Q: What does r²SCAN shifted to the HSE06 gap give for GdTbAg2S4 (Cmm2, #35)?
A: The refractive index na at 589 nm is 2.83, the b-axis refractive index at 589 nm is 2.82 and the n (E ∥ c, λ = 589 nm) is 2.74.